* cubic perovskite potassium magnesium trifluoride, ε_biax = +1% in the (110) plane, all other strains zero: SevenNet-l3i5+D3(BJ) (machine-learned potential) wavenumber of the lowest-lying optical phonon at the Brillouin zone centre (negative if imaginary) 138.9 1/cm
* As3GaIn2 (I-4m2): r²SCAN wavenumber of the lowest-lying optical phonon at the Brillouin zone centre (negative if imaginary) 52.99 1/cm
* CaCdCl4, two-dimensional crystal: GGA-PBE wavenumber of the lowest-lying optical phonon at the Brillouin zone centre (negative if imaginary) 53.84 1/cm
* IrSi2 (Fm-3m), ε_[001] = -2.4%, uniaxial: PET-OMAD-S (machine-learned potential) wavenumber of the lowest-lying optical phonon at the Brillouin zone centre (negative if imaginary) 261.4 1/cm
* AuNaTe (P6_3/mmc), ε_[0001] = -1%, uniaxial: vdW-DF wavenumber of the lowest-lying optical phonon at the Brillouin zone centre (negative if imaginary) -26.00 1/cm
* HgZnSSe (R3m), -3.6% uniaxial strain along [0001], other dimensions held: LDA wavenumber of the lowest-lying optical phonon at the Brillouin zone centre (negative if imaginary) -33.41 1/cm
* ordered Sc0.5In0.5N (C2/m): PET-MAD-S 1.6 (machine-learned potential) wavenumber of the lowest-lying optical phonon at the Brillouin zone centre (negative if imaginary) 130.7 1/cm
* MgZnO2 (P3m1), +0.5% biaxial strain in the (0001) plane: MACE-MPA-0 (machine-learned potential) wavenumber of the lowest-lying optical phonon at the Brillouin zone centre (negative if imaginary) 129.2 1/cm
* MoS6Sr2Ti (I4/m): MACE-MPA-0 (machine-learned potential) wavenumber of the lowest-lying optical phonon at the Brillouin zone centre (negative if imaginary) -166.6 1/cm
* AlN3Sc2 (I4/mmm), -1.2% isotropic strain within the (110) plane: PET-OMat-S+D3(BJ) (machine-learned potential) wavenumber of the lowest-lying optical phonon at the Brillouin zone centre (negative if imaginary) 26.67 1/cm
* aluminum nitride, +3% isotropic strain within the (0001) plane: r²SCAN wavenumber of the lowest-lying optical phonon at the Brillouin zone centre (negative if imaginary) 259.0 1/cm, average ε∞ 4.280 [experiment: unstrained AlN (P63mc): electronic permittivity = 4.6]
* Si2TaTi (R-3m): PET-MAD-S 1.6 (machine-learned potential) wavenumber of the lowest-lying optical phonon at the Brillouin zone centre (negative if imaginary) 170.7 1/cm